formula	system	functional	remark	closest Ti-W approach [Å]	Ti solute Bader net charge [e]	expansion normal to the boundary relative to the clean boundary [Å]
Ti at the Σ3 (111)[1-10] STGB in bcc W	substituted for W, areal solute concentration 2.87 atoms/nm²	r2SCAN meta-GGA	the solute's site lies off the boundary plane	2.88	1.37	0.01